First-principles data

formula & symmetry & method & remark & mixing energy relative to ZrTiO$_4$ and HfTiO$_4$ in the P21/m structure [meV per atom] \\
\hline
HfZrTi2O8 & Pm & PBE+U & doubtful: it includes the strain energy of another functional's geometry & 0.277 \\